Calculated properties

According to HSE06 hybrid DFT, the (11-20) surface of YTlSeTe [P-6m2] (6.3 Å film) has an ionization potential of 4.70 eV.

At the HISS level, a MgB2S4(100) slab [I4/m, no. 87] (13.5 Å slab) shows an ionization potential of 7.18 eV.

At the HSE06 hybrid DFT level, a CsCuAs(010) slab [C2/m, no. 12] (4.1 Å slab) (remark: doubtful: this k-mesh is coarse for a metal) shows an ionization potential of 3.14 eV.

According to r2SCAN meta-GGA, a MgLaNO(100) slab [Pca21, no. 29] (8.5 Å slab) has an ionization potential of 3.60 eV.

According to DFT-LDA, a KLi2SbSe4(100) slab [I-42m, no. 121] (10.5 Å slab) has an ionization potential of 5.83 eV.

At the WC level, substitutional chlorine on the sulfur site in a sheet of SrS2O6 (Cl doping level: 12.5%) shows an ionization potential of 5.70 eV.

According to HSE06 hybrid DFT, a MgMn2F6(10-11) slab [R-3, no. 148] (9.2 Å slab) has an ionization potential of 7.54 eV.

According to r2SCAN meta-GGA, the (010) surface of CdTe [Pbca] (13.8 Å film) has an ionization potential of 5.63 eV. Experimentally, CdTe (F-43m) has an ionisation energy of 5.8 eV.

According to DFT-LDA, a CaInClBr2(110) slab [Cmcm, no. 63] (12.2 Å slab) has an ionization potential of 6.25 eV.

At the DFT (PBEsol) level, the (010) surface of CaSn2S5 [P-1] (12.8 Å film) shows an ionization potential of 5.97 eV.

According to r2SCAN meta-GGA, the (100) surface of Na5HCl4 [I4/mmm] (3.9 Å film) has an ionization potential of 5.58 eV.

According to DFT (PBEsol), the (100) surface of Cs3VO2S2 [Imm2] (13.0 Å film) has an ionization potential of 4.19 eV.